| formula | symmetry | case | theory | result |
|---|---|---|---|---|
| K1 Ni1 O2 | C2/m | - | r2SCAN+U | η_OER 0.94 V; reaction free energy of the OH* → O* step 2.17 eV; ΔG_OH* 0.80 eV; absolute difference between 1.6 eV and the free energy change of the OH-to-O step 0.57 eV |
| NiMn2TiO6 | R-3 | u: Mn 2.7 | r2SCAN+U with 2.7 eV on Mn | η_OER 0.76 V; reaction free energy of the OH* → O* step 1.99 eV; ΔG_OH* 1.11 eV |
| O9 Pt1 Sr3 Ti2 | C2/m | - | DFT (r2SCAN) | η_OER 0.54 V; reaction free energy of the OH* → O* step 1.77 eV; ΔG_OH* 0.38 eV; absolute difference between 1.6 eV and the free energy change of the OH-to-O step 0.17 eV |
| delafossite CuRhO2 | R-3m | - | DFT (r2SCAN) | η_OER 0.43 V; reaction free energy of the OH* → O* step 1.34 eV; ΔG_OH* 0.40 eV; absolute difference between 1.6 eV and the free energy change of the OH-to-O step 0.26 eV |
| Ba3CoTa2O9 | P-3m1 | - | r2SCAN+U | η_OER 0.62 V; reaction free energy of the OH* → O* step 1.85 eV; ΔG_OH* 0.24 eV; absolute difference between 1.6 eV and the free energy change of the OH-to-O step 0.25 eV |
| Co1 Ni1 O2 | R-3m | - | r2SCAN+U | η_OER 0.59 V; reaction free energy of the OH* → O* step 1.82 eV; ΔG_OH* 1.43 eV; absolute difference between 1.6 eV and the free energy change of the OH-to-O step 0.22 eV |
| Ca1 Co3 O12 V4 | P1 | - | r2SCAN+U | η_OER 1.73 V |
| Ba6 Hf1 Mg2 Mn1 Mo2 O18 | I4/mmm | - | r2SCAN+U | η_OER 0.63 V; reaction free energy of the OH* → O* step 1.76 eV; ΔG_OH* 1.68 eV; absolute difference between 1.6 eV and the free energy change of the OH-to-O step 0.16 eV |
| norbergite-type Fe3BO6 | - | - | r2SCAN+U | η_OER 1.04 V; reaction free energy of the OH* → O* step 2.27 eV; ΔG_OH* 1.47 eV; absolute difference between 1.6 eV and the free energy change of the OH-to-O step 0.67 eV |
| brownmillerite Sr2Fe2O5 | Ima2 | - | DFT (r2SCAN) | η_OER 1.00 V; reaction free energy of the OH* → O* step 1.29 eV; ΔG_OH* -0.53 eV; absolute difference between 1.6 eV and the free energy change of the OH-to-O step 0.31 eV |
| B2 Fe3 O6 | Pnnm | face: (0 0 1) | r2SCAN+U | η_OER 1.11 V; reaction free energy of the OH* → O* step 2.34 eV; ΔG_OH* 0.40 eV |
| murdochite-type Ni6MnO8 | - | - | r2SCAN+U | η_OER 0.79 V; reaction free energy of the OH* → O* step 2.02 eV; ΔG_OH* 2.00 eV |
| HP-VPP | - | - | r2SCAN+U | η_OER 1.18 V; reaction free energy of the OH* → O* step 0.87 eV; ΔG_OH* 0.76 eV; absolute difference between 1.6 eV and the free energy change of the OH-to-O step 0.73 eV |
| As2 Mn1 O6 | P-31m | - | DFT (r2SCAN) | η_OER 0.65 V; reaction free energy of the OH* → O* step 1.88 eV; ΔG_OH* 0.96 eV; absolute difference between 1.6 eV and the free energy change of the OH-to-O step 0.28 eV |
| Cr1 Fe1 O6 W1 | P4_2nm | - | r2SCAN+U | η_OER 0.79 V; reaction free energy of the OH* → O* step 1.29 eV; ΔG_OH* 1.07 eV |
| CdMnO2 | R-3m | - | r2SCAN+U | η_OER 1.11 V; reaction free energy of the OH* → O* step 1.02 eV; ΔG_OH* 0.58 eV; absolute difference between 1.6 eV and the free energy change of the OH-to-O step 0.58 eV |
| Cr1 Fe1 Ga1 O4 | P4_122 | - | r2SCAN+U | η_OER 0.95 V; reaction free energy of the OH* → O* step 0.78 eV; ΔG_OH* 0.34 eV; absolute difference between 1.6 eV and the free energy change of the OH-to-O step 0.82 eV |
| Cr1 O3 V1 | R-3 | - | r2SCAN+U | η_OER 0.55 V; reaction free energy of the OH* → O* step 1.08 eV; ΔG_OH* 0.29 eV; absolute difference between 1.6 eV and the free energy change of the OH-to-O step 0.52 eV |